Calculated properties

Crystal  Space group  Case  Method  Remark  Result
gaseous Ti(tBu)Cl3  -  -  PBE0-D3(BJ)  -  magnitude of the dipole moment 2.89 D; HOMO eigenvalue -7.56 eV; computed E_LUMO − E_HOMO 4.76 eV; E_ZPVE 326.2 kJ mol⁻¹; standard molar entropy S°_m(298 K) 455 J/(mol K); calculated harmonic wavenumber of the strongest IR absorption band 496 cm^-1
trivalent germanium defect bonded to three oxygen atoms near the boundary between nitrided GeO2 and (001) germanium  -  5.1 Å into the amorphous GeO2 from interface 1, total charge 0, reaction: Ge• + H2 → Ge-H + H  HSE06  one path at one site in one model; a doubtful saddle; no saddle lies above both ends; not checked against measurements  ΔE_TS vs. DB⁰ + H2(g) 1.07 eV
wurtzite AlN(0001) film sandwiched between two Al(111) electrodes under short-circuit boundary conditions  -  10 cation planes thick, fcc Al strained to fit the film, abrupt single-domain model, at the interface that the polarization points toward  r2SCAN+rVV10  not checked against measurements; an electrode reconstructed  2D density of Al_film–Al_electrode contact pairs 12.0 per nm²; shortest Al(film)–Al(electrode) distance 2.68 angstrom; avg. film-to-electrode Al–Al contact length 2.78 angstrom
dissociative attachment process e + SbF2Cl → F + SbFCl⁻ in the gas phase  -  -  r2SCAN-D4//ωB97X-D3(BJ)  not checked against measurements; a ground state's spin is unsure  thermochemical reaction threshold ΔE(0 K) 3.29 eV
CoSi2  Fm-3m  fluorite-type structure, in biaxial tension in (110), equal strains in the plane, free along its normal  r2SCAN  -  length of the most stretched Si–Si bond at 0% biaxial strain 2.656 angstrom; length of the most stretched Si–Si bond at 0.8% biaxial strain 2.704 angstrom; length of the most stretched Si–Si bond at 2% biaxial strain 2.779 angstrom; length of the most stretched Si–Si bond at 4% biaxial strain 2.916 angstrom
reaction Cu(hfac)2* → Cu(hfac)* + hfac* on Al-terminated θ-CuAl2(001) precovered with 15.9 Al per nm²  -  1.83 nm² cell, hfac: hexafluoroacetylacetonate  RPBE//rev-vdW-DF2  -  saddle-point energy with respect to the gaseous reactant -2.25 eV
the gas-phase dissociative electron attachment e⁻ + dmp → (CH3)2NCH2CHCH2 + H⁻  -  parent molecule: 3-dimethylaminopropyl radical  r2SCAN-D4//ωB97X-D3(BJ)  not checked against measurements  thermochemical reaction threshold ΔE(0 K) 0.92 eV
p(2×2) asymmetric-dimer reconstruction of clean Ge(100)  -  C atom (in C5MoO5; bonded to O and Mo; one of 5 alike) of reacted Mo(CO)6 (split into C5MoO5 (on Ge) and CO (on Ge)), coverage 0.78 per nm²  PBEsol ΔSCF on r2SCAN+rVV10 geometries  its lab check passed, but had no case like this; other products may be lower; less sure, as electrons probably drifted into a level that the hole pulls down  binding energy E_b of the carbon 1s level with respect to the vacuum level of the surface without adsorbates (calibrated to one measured line) 291.30 eV
alpha-quartz GeO2  P3121  F on O's site, in its lowest form at each charge  HSE06  not checked against measurements  CTL (+1/-1) referenced to the valence band edge, cell volume changed hydrostatically by -1.5% 4.261 eV; CTL (+1/-1) referenced to the valence band edge, cell volume changed hydrostatically by +1.5% 4.253 eV; defect level E(+1/-1) − E_v, (001) biaxial strain of -2% 4.284 eV; defect level E(+1/-1) − E_v, (001) biaxial strain of +2% 4.212 eV; CTL (+1/-1) from the valence band edge at -1% strain, [100] uniaxial loading, most favourable orientation 4.266 eV; CTL (+1/-1) from the valence band edge at +1% strain, [100] uniaxial loading, most favourable orientation 4.248 eV
amorphous Si3N4 with 4.3 NH2 and 4.3 NH per nm²  -  reaction [C4H8O]* + Ru(tmm)(CO)3 → [C4H8O]Ru(tmm)(CO)2* + CO (Ru(tmm)(CO)3 = tricarbonyl(trimethylenemethane)ruthenium) at a full inhibitor layer of butanal (bound by butanal → C4H8O*; 0.9 per nm²), 1.16 nm² cell, gas at 10 Pa  transition-state theory on HSE06-D3(BJ)//r2SCAN+rVV10  not checked against measurements; a spectator ligand has slipped on or left its metal; its edge-sharing tetrahedra may be unusually reactive; one patch of a glass that a learned potential made; the slab has a lower form; with estimated vibrations  log10 of the rate constant from the adsorbed state in s⁻¹ at 250 °C -15.2
Mo(C2H4)Cl3* → MoCl3* + C2H4* on Mo(110)  -  -  harmonic transition-state theory on r2SCAN+rVV10//rev-vdW-DF2  the same calculation in rev-vdW-DF2 missed its lab check on barriers; further bonds break past the saddle  log10(k_f/s⁻¹) at 200 °C 6.9; log10(k_f/s⁻¹) at 300 °C 8.0; log10(k_f/s⁻¹) at 400 °C 8.7; log10 of the backward rate constant in site⁻¹ s⁻¹ at 300 °C and unit coverages 12.0
non-crystalline In–Ga–Zn oxide with [In]:[Ga]:[Zn] = 2:2:1  -  O atom (neighbours Zn at 1.89 Å (which has 4 O), In at 2.05 Å (5 O), In at 2.07 Å (6 O)), defect-free, quenched sample 2  HSE06 ΔSCF on r2SCAN geometries  not checked against measurements; a learned potential made the glass  ΔE_B(O 1s) with respect to the pristine-film O average -0.76 eV
the reaction Ru(Me-amd)* + O* → Ru* + CH3NC(CH3)(O)NCH3* on Ru(0001)  -  Me-amd: N,N'-dimethylacetamidinate  rev-vdW-DF2  this method missed its lab check; the saddle is only one stage's, and another may be higher; DFT didn't follow the whole path  energy barrier measured from the isolated adsorbed reactants 2.45 eV
the gas-phase dissociative ionization e⁻ + InMe(OAc) → In(OAc) + CH3⁺ + 2 e⁻  -  -  CCSD(T)//ωB97X-D3(BJ)  not checked against measurements  thermochemical reaction threshold ΔE(0 K) 10.49 eV
clean C54-TiSi2(001)  -  P atom (in PH2; bonded to 2 H, and to Si and Ti of the surface) of reacted PH3 (split into PH2 (on Si and Ti) and H (on Si and Ti)), coverage 0.64 per nm²  r2SCAN ΔSCF on r2SCAN+rVV10 geometries  not checked against measurements; the thin slab distorts; the surface is metastable, as it has a lower form; other products may be lower  P 2p3/2 chemical shift from phosphorus bonded to 3 H in the free PH3 molecule, vacuum-referenced by adding the adsorbate-free surface's work function -3.47 eV; P 2p3/2 binding-energy shift excluding final-state relaxation, with the pre-adsorption surface work function added (reference: P bonded to 3 H in gas-phase PH3) 0.28 eV; screening contribution ΔE_scr to the P 2p3/2 XPS shift from P with 3 H nearest neighbours in PH3 vapour, after adding the surface's pre-adsorption work function -3.75 eV
w-GaN  -  (0001) film at -3% biaxial strain, uniform polarization reversal through the layered hexagonal structure  r2SCAN+rVV10  not checked against measurements  polarization switching barrier 720.8 meV per formula unit